Simulation summary

PBEsol predicts that ZrSi3C2Ge2 (R3m, no. 160) (at 16 GPa) has a lattice constant a of 2.957 Å, a unit cell dimension c of 42.29 Å, a ρ of 5.361 g/cm³, an average nearest-neighbor distance of 2.063 Å, a minimum first-shell coordination distance d_min of Si of 1.797 Å and a distance from silicon to the furthest atom in its first coordination sphere of 2.575 Å.

LDA gives TeSe3 (P4/mmm, no. 123) (+1.6% uniaxial strain along [001]) an electronic DOS in a window of about ±0.2 eV centered on the Fermi energy of 0.501 states/eV per atom and a uniaxial stress (tension positive) of 1.648 GPa.